RPBE on r2SCAN geometries run on MoSi2 in I4/mmm, Pd_Mo (remark: not checked against measurements; may not be converged with the cell's size) finished: heat of solution of palladium (references: bulk Pd and bulk Mo) = 2.05 eV
r2SCAN+rVV10 on r2SCAN geometries run on one Ag atom inserted into a silicon-rich a-SiN:H network containing 13% hydrogen, charge q = +2, EF − E_VBM = Eg/2, mean of the per-cell minimum-energy sites (remark: not checked against measurements; the glass is a bond-switching model; charge or spin leaves the guest in some cells) finished: solution energy referenced to bulk Ag = 3.43 eV, dissolution energy with respect to a free Ag atom = 0.26 eV
PBEsol on r2SCAN geometries run on Mo2C in Pbcn, interstitial Cr (remark: not checked against measurements) finished: solution energy of Cr relative to bulk Cr = 4.19 eV
PBEsol on rescaled r2SCAN geometries run on AlTi2N in P63/mmc, C at a vacancy trap on the Al sublattice, 3 Ti and 2 Al around C, counting Al vacancy formation relative to pure Al, C supplied by CH4 with loss of H2 (remark: not checked against measurements; a site further from the vacancy may bind it more) finished: solution energy E_sol excluding zero-point energy = 5.13 eV, ΔE_sol (with r2SCAN ZPE correction) = 4.55 eV
HSE06 on r2SCAN geometries run on an extra Ag atom in organosilicate glass (SiCOH) with one methyl group to each Si, charge +1, Fermi level at mid-gap, mean over cells' lowest sites (remark: not checked against measurements; the glass is a bond-switching model) finished: dissolution energy with respect to a free Ag atom = -0.38 eV
HSE06 on r2SCAN geometries run on additional gallium atom in the amorphous ZrO2 matrix, charge q = +3, EF − E_VBM = Eg/2, mean of the per-cell minimum-energy sites (remark: not checked against measurements; a learned potential made the glass) finished: dissolution energy with respect to a free Ga atom = -4.85 eV
r²SCAN run on an extra Co atom in amorphous SiOₓ with x = 1.5, charge +2, Fermi level at mid-gap, mean over cells' lowest sites (remark: not checked against measurements; the glass is a bond-switching model) finished: solution energy referenced to bulk Co = 5.01 eV, dissolution energy with respect to a free Co atom = 0.39 eV
PBE0-D3(BJ) on r2SCAN+rVV10 geometries run on LaAlO3 glass, one N2 molecule, deepest energy well in a single cell, centered 1.9 Å from the closest atom of the undisturbed matrix, with a closest contact of 2.63 Å between N and O (remark: not checked against measurements; a learned potential made the glass; bonds of the glass change) finished: gas insertion energy E_ins (w.r.t. the free gas, negative for binding) = 0.61 eV
optB86b-vdW on r2SCAN geometries run on AlRh in Pm-3m, Ir_Al, chemical potentials bounded by the elemental phases or spontaneous vacancy formation, competing compounds not considered (remark: not checked against measurements) finished: dissolution energy of Ir from bulk Ir (Rh-rich) = 1.11 eV, dissolution energy of Ir from bulk Ir (Al-rich) = 2.84 eV
r²SCAN run on amorphous BN (sp²-bonded) containing one interstitial Ir atom, charge q = +2, EF − E_VBM = Eg/2, mean of the per-cell minimum-energy sites (remark: not checked against measurements; the glass is a bond-switching model; the glass settled further in some cells; an electronic state is unsure) finished: solution energy referenced to bulk Ir = 4.18 eV, dissolution energy with respect to a free Ir atom = -2.92 eV
PBE0-D3(BJ) on r2SCAN+rVV10 geometries run on amorphous Si44O66 (SiOₓ, x = 1.5), one N2 molecule, deepest energy well in a single cell, centered 3.29 Å from the closest atom of the undisturbed matrix, with a closest contact of 3.18 Å between N and O (remark: not checked against measurements; the glass is a bond-switching model) finished: gas insertion energy E_ins (w.r.t. the free gas, negative for binding) = -0.33 eV
RPBE on rescaled r2SCAN geometries run on TaN in P-62m, S at a vacancy trap on the Ta sublattice, energetically preferred Ta site, 1 Ta and 3 N around S, vacancy creation energy counted, S supplied by S2 gas, removed Ta transferred to its elemental reservoir (remark: not checked against measurements) finished: solution energy E_sol excluding zero-point energy = 4.58 eV, ΔE_sol (with r2SCAN ZPE correction) = 4.60 eV
r2SCAN+rVV10 on rescaled r2SCAN geometries run on AlTa2C in P63/mmc, F at a vacancy trap on the Ta sublattice, 3 Al and 1 Ta around F, counting Ta vacancy formation relative to pure Ta, F supplied by HF with loss of H2 (remark: not checked against measurements) finished: solution energy E_sol excluding zero-point energy = 2.89 eV, ΔE_sol (with r2SCAN ZPE correction) = 2.83 eV
PBEsol on r2SCAN geometries run on NiSi2 in Fm-3m, Mn_i (remark: not checked against measurements) finished: solution energy of Mn relative to bulk Mn = -0.02 eV
PBEsol on r2SCAN geometries run on AlMo3 in Pm-3n, Y_Al (remark: not checked against measurements) finished: heat of solution of yttrium (references: bulk Y and bulk Al) = 3.65 eV
DD-PBE0 on r2SCAN geometries run on rhodium interstitial in hydrogenated SiCN glass, 21 at.% hydrogen, charge q = -1, EF − E_VBM = Eg/2, mean of the per-cell minimum-energy sites (remark: not checked against measurements; the glass is a bond-switching model; the guest binds to a flaw of the glass in some cells) finished: dissolution energy with respect to a free Rh atom = -5.53 eV
PBEsol on r2SCAN geometries run on HfC in Fm-3m, interstitial Mg (remark: not checked against measurements) finished: solution energy of Mg relative to bulk Mg = 7.93 eV
r²SCAN run on additional palladium atom in the amorphous HfO2 matrix, net charge 0, mean of per-cell minimum-energy sites (remark: not checked against measurements; a learned potential made the glass; the glass settled further in some cells) finished: solution energy referenced to bulk Pd = 1.49 eV, dissolution energy with respect to a free Pd atom = -2.60 eV
PBEsol on r2SCAN geometries run on additional silver atom in the amorphous Ga2O3 matrix, charge q = +2, EF − E_VBM = Eg/2, mean of the per-cell minimum-energy sites (remark: not checked against measurements; a learned potential made the glass) finished: solution energy referenced to bulk Ag = 0.89 eV, dissolution energy with respect to a free Ag atom = -2.20 eV
PBEsol on r2SCAN geometries run on Nb2N in P-31m, In_N, most favorable crystallographically distinct site (remark: not checked against measurements) finished: solution energy of In relative to bulk In and N2 = 9.71 eV
RPBE on rescaled r2SCAN geometries run on TaC in Fm-3m, He_i, He dissolved from He gas into its most stable position, adjacent to 4 C and 4 Ta (remark: not checked against measurements) finished: solution energy E_sol excluding zero-point energy = 6.08 eV, ΔE_sol (with r2SCAN ZPE correction) = 6.22 eV
PBEsol on r2SCAN geometries run on IrAl in Pm-3m, Ge on Ir's site (remark: not checked against measurements) finished: heat of solution of germanium (references: bulk Ge and bulk Ir) = 3.07 eV
optB86b-vdW on r2SCAN geometries run on Ni2Si in Pnma, Nb_Si, chemical potentials bounded by the elemental phases or spontaneous vacancy formation, competing compounds not considered (remark: not checked against measurements) finished: dissolution energy of Nb from bulk Nb (Ni-rich) = 0.14 eV, dissolution energy of Nb from bulk Nb (Si-rich) = 1.75 eV
r²SCAN run on Al3Nb in I4/mmm, Ti_Al, lowest of the nonequivalent sites, elemental-reference or zero-vacancy-energy bounds for the rich limits, equilibrium with other compounds disregarded (remark: not checked against measurements) finished: dissolution energy of Ti from bulk Ti (Nb-rich) = -0.13 eV, dissolution energy of Ti from bulk Ti (Al-rich) = 0.51 eV